{"compound": "ZnCuPtMg", "space_group": "I-4m2", "method": "r²SCAN", "5d-projected local density of states at the Fermi level per eV per platinum atom": 0.22, "3d-projected local density of states at the Fermi level per eV per copper atom": 0.12, "3d-projected local density of states at the Fermi level per eV per zinc atom": 0.006}